In experiments on unstrained ZnTiO3 (R-3), the band gap is 3.1 eV. LiNbO3-type zinc metatitanate (uniaxially strained by -4.5% along [0001], zero transverse strain) was studied in TPSSh, where its computed smallest valence-to-conduction band gap at the same k-point equals 4.016 eV.
Within GGA-PBEsol, Co₂NiSi₃P₆ (C2) ((010) in-plane biaxial strain of +2.4%, no out-of-plane cell relaxation) is found to have a density of states within about 0.4 eV of the Fermi energy of 0.505 states/eV per atom, a strain energy of 15.52 meV per atom and an average in-plane normal stress (+ tensile, − compressive) of 6.037 GPa.
HgZn3SeTe3 (R3m) (at 1 GPa) was studied in r2SCANh, where its computed smallest valence-to-conduction band gap at the same k-point equals 0.817 eV.
Within r²SCAN, Au₃TaTe₄ (P-43m) is found to have a lattice parameter a of 6.284 Å, a density of 8.579 g/cc and an average nearest-neighbor distance of 2.716 Å.
Cu₃AsTe₂Se₂ (C2) (uniaxial [001] strain of +1%) was studied in SevenNet-l3i5 (machine-learned potential), where its minimum optical phonon frequency ω_min at the Γ point (imaginary modes negative) equals 45.10 cm⁻¹.
Within GGA-PBEsol, strontium thioaluminate (I422) ((110) in-plane biaxial strain of +1.6%, no out-of-plane cell relaxation) is found to have a low-frequency dielectric constant of 9.9.
Within r²SCAN, Sc₂AsS (C2/m) is found to have a density of states within about 0.4 eV of the Fermi energy of 0.402 states/eV per atom.
Within OFR2, WZnAl₂ (I4/mmm) is found to have a density of states within about 0.2 eV of the Fermi energy of 0.075 states/eV per atom.